[r2SCAN] MgCd2HgS4 (space group I-42m, no. 121): m_e* = 0.18 m_e
[r2SCAN] KNaSn2Br6 (space group R3, no. 146): E_form = -1.35 eV/atom
[PBEsol] GaAl2N3 (space group Imm2, no. 44), -0.75% uniaxial strain along [001]: elastic strain energy = 0.328 meV per atom, uniaxial stress (tension positive) = -1.244 GPa
[r2SCAN] Ag2Al2S3Se (space group C2, no. 5): unit-cell parameter a = 11.93 Å, b-axis length = 5.748 Å, c-axis length = 5.848 Å, mass per unit volume = 4.195 g cm⁻³, mean NN distance = 2.351 Å, lattice parameter β (conventional cell) = 118.5 degrees
[r2SCAN] GaBiSbInO6 (space group R3, no. 146), at 2 GPa: total (electronic + ionic) dielectric constant = 18.8
[MVS] CeSH (space group P6_3/mmc, no. 194): net magnetic moment μ = 0.33 μB/atom
[r2SCAN] LuScS2F2 (space group Imma, no. 74): m_e* = 0.47 m_e
[HISS] AgZn2Ga (space group R3m, no. 160): calculated band gap E_g = 0.00 eV
[r2SCAN] YZnGa (space group P6_3mc, no. 186): lowest zone-center optical phonon frequency (negative if imaginary) = 110.8 cm⁻¹
[r²SCAN+D3(BJ)] 1T-HfSe2 (space group P-3m1), +0.5% uniaxial strain along [0001] (remark: without LO-TO splitting): top zone-centre optical mode = 223 cm⁻¹
[PET-MAD-S 1.6 (machine-learned potential)] Si2CGe (space group P3m1) (remark: without LO-TO splitting): top zone-centre optical mode = 809 cm⁻¹
[rMS-RPBEl] ordered Mo3Sn0.5Ge0.5 (space group Pm-3, no. 200): mean atomic volume = 15.8 Å3/atom
[PET-OMat-S (machine-learned potential)] ordered HgAs0.25P1.75 (space group P1, no. 1): mean atomic volume = 24.4 Å3/atom
[PET-OMat-S (machine-learned potential)] Rh2GaGe (space group Fm-3m), on the lattice of Co2GaGe: lowest zone-center optical phonon frequency (negative if imaginary) = 206.5 cm⁻¹
[r2SCAN] CdZn6Se7 (space group R3m, no. 160): mean atomic volume = 23.5 Å3/atom
[PBEsol] In3Al2P2As3 (space group R3m, no. 160), -0.5% biaxial strain in the (0001) plane: calculated direct band gap = 0.423 eV